First-principles data

YAu2In in P63/mmc | MACE-MPA-0 (machine-learned potential) | lowest ω_opt(Γ) (< 0 if imaginary) 37.77 1/cm